| Compound | Case | Functional | Remark | Result |
|---|---|---|---|---|
| amorphous 1:2:1 indium-gallium-zinc oxide | Ga atom (neighbours O at 1.83, 1.89 and 1.90 Å; H at 1.58 Å; nearest metal Zn at 3.04 Å; 1.58 Å from the defect) at an O vacancy holding one H (charge 0; as H on metal; the missing O was bonded to 2 Ga and 1 Zn; nearest metals Ga at 1.7 Å, Ga at 1.9 Å, Zn at 2.6 Å, Ga at 3.0 Å and Ga at 3.2 Å) | HSE06 on r²SCAN geometries | not checked against measurements; a learned potential made the glass; it may ionize in a larger cell; this method's Ga and In couplings were 30 to 70% too small in two measured radicals; the isotropic part lacks core polarization; this form is never the stable one in HSE06 | isotropic ⁶⁹Ga hyperfine coupling 585 MHz; principal ⁶⁹Ga hyperfine value (smallest in size) 566 MHz; principal ⁶⁹Ga hyperfine value (middle in size) 567 MHz; principal ⁶⁹Ga hyperfine value (largest in size) 624 MHz |
| baddeleyite-type hafnium oxide | defect pair of substitutional Sc on the Hf site and a Cu interstitial defect, charge +1, spin 1/2, about C1 symmetry, nucleus: Cu with 4 O at 1.90 to 1.93 Å, 1 Sc at 2.51 Å and 1 Hf at 2.59 Å, part of the defect and with the most spin | r²SCAN on HSE06 geometries | not checked against measurements | quadrupole coupling eQVzz/h of ⁶³Cu 10.2 MHz |
| solid Hf(C16H34N2O2)2 (C16H34N2O2 has SMILES CN(CCN(C)CC([O-])C(C)(C)C)CC([O-])C(C)(C)C) | molecular crystal, space group P-1, 2 formula units per primitive cell, hypothetical packing copied from the Zr analogue, an ordered model of a disordered crystal | rev-vdW-DF2 | this method missed its lab check on differences between like compounds; this functional's sublimation energies depend on the pseudopotentials | static sublimation energy (no vibrations) 161.9 kJ/mol; sublimation enthalpy at 298 K (estimated as the static energy minus 2RT) 157.0 kJ/mol; energy to separate the crystal into unrelaxed molecules 166.5 kJ/mol; energy change of a free molecule on relaxing from its shape in the crystal -4.5 kJ/mol |
| a-GaZnO (Ga:Zn = 5:1) | H that isn't a hydroxyl's at an O vacancy holding two H (charge +1; with a neutral H atom or a hole on O) | LAK on r²SCAN geometries | not checked against measurements; a learned potential made the glass; such forms are almost never the stable ones; some sites aren't minima in HSE06 | isotropic ¹H hyperfine coupling (mean over 6 sites) 576 MHz; isotropic ¹H hyperfine coupling (lowest of 6 sites) 4.0 MHz; isotropic ¹H hyperfine coupling (highest of 6 sites) 1280 MHz; scatter (1σ) of the isotropic ¹H hyperfine coupling (over 6 sites) 515 MHz |
| reaction Al(C2H5)(MeCp)* → Al(MeCp)* + C2H5* on Al-terminated D023-ZrAl3(110) | - | optB88-vdW//rev-vdW-DF2 | the same calculation in rev-vdW-DF2 missed its lab check | activation barrier from the adsorbed reactant 0.13 eV |
| theta-alumina | substitutional Si on the Al site, charge 0, spin 1/2, on the Al site with 4 O at a mean 1.77 Å, about C1 symmetry | HSE06 hybrid DFT | this charge is never the stable one | net spin on all the Al atoms 0.22 electrons; net spin on all the O atoms 0.41 electrons; net spin on all the Si atoms 0.37 electrons |
| bare Rh(111) | band of the C-H stretch of CH3 bonded to N (the lower in wavenumber of 2 such; 2 modes per cell) at the reacting site before the step NMe2* + H* → HNMe2 (earlier: HNMe2 dissociates at a bond to H), 1.0 nm² cell | DFT (PBEsol) | such values missed their lab check in r2SCAN+rVV10 | harmonic wavenumber (intensity-weighted mean) 2692 cm-1 |
| bare monoclinic ZrO2(-111) | C atom (bonded to 3 H and C; one of 2 alike) of intact adsorbed AlMe2(OiPr), coverage 0.75 per nm² | PBEsol ΔSCF on r²SCAN+rVV10 geometries | its lab check passed, but had no case like this | core-level C 1s binding energy (from the vacuum level of the adsorbate-free surface, calibrated to one measured line) 289.74 eV |